r²SCAN ΔSCF on r²SCAN+rVV10 geometries gives a surface Ga atom (bonded to H and 3 O; 0.1 Å above the adsorbate-free surface's top heavy atom) beside reacted Si2H6 (split into H5Si2 (on O) and H (on Ga)) on beta-Ga2O3 (010) (clean surface) (coverage 0.73 per nm²) (remark: its lab check passed, but had no case like this; the surface is metastable, as it has a lower form; other products may be lower) a core-level Ga 2p3/2 binding-energy shift (relative to the substrate's own line) of 0.15 eV, an initial-state part of the Ga 2p3/2 shift (relative to the substrate's own line) of 0.24 eV and a final-state (screening) part of the Ga 2p3/2 shift (relative to the substrate's own line) of -0.09 eV.
PBEsol ΔSCF on r²SCAN+rVV10 geometries gives a surface Ga atom (bonded to 3 N, and to N of the adsorbate; level with the adsorbate-free surface's top heavy atom; Ga-N 1.86 to 1.96 Å, Ga-adsorbate N 2.01 Å) beside intact adsorbed Sn(NMe2)4 on clean GaN(10-10) (coverage 1.01 per nm²) (remark: its lab check passed, but had no case like this) a core-level Ga 2p3/2 binding-energy shift (relative to the substrate's own line) of -0.04 eV.
all-electron r²SCAN ΔSCF on r²SCAN+rVV10 geometries predicts that a Ga atom (bonded to 2 C and Cl) of gaseous chlorodimethylgallium (GaMe2Cl) (isolated molecule) (remark: its lab check passed, but lacked some of these elements) has a core-level Ga 2p3/2 binding-energy shift (relative to Ga bonded to 3 C in gaseous GaMe3) of 1.05 eV.
r²SCAN ΔSCF on r²SCAN+rVV10 geometries gives a Ga atom (in C4H10Ga; bonded to 2 C, and to 3 Al of the surface) of reacted GaEt3 (split into C4H10Ga (on Al) and C2H5 (on Al)) on uncovered (111) face of aluminum (coverage 0.91 per nm²) (remark: not checked against measurements; other products may be lower) a core-level Ga 2p3/2 binding-energy shift (relative to Ga bonded to 3 C in gaseous GaEt3, after adding the adsorbate-free surface's work function) of -2.59 eV, an initial-state part of the Ga 2p3/2 shift (relative to Ga bonded to 3 C in gaseous GaEt3, after adding the adsorbate-free surface's work function) of 0.63 eV and a final-state (screening) part of the Ga 2p3/2 shift (relative to Ga bonded to 3 C in gaseous GaEt3, after adding the adsorbate-free surface's work function) of -3.22 eV.